First-principles data

Calculations on BaSrN2Cl [P-1] with DFT (PBEsol) yield a compression modulus of 46 GPa.

With r2SCAN meta-GGA, we obtain for CsRb3Pb4I12 [Pm] a compression modulus of 13 GPa.

With PET-OMAD-S (machine-learned potential), we obtain for Al2NP [Pmn21] a compression modulus of 117 GPa.

Calculations on HfZrTi2As2 [I4mm] with DFT (PBEsol) yield a compression modulus of 152 GPa.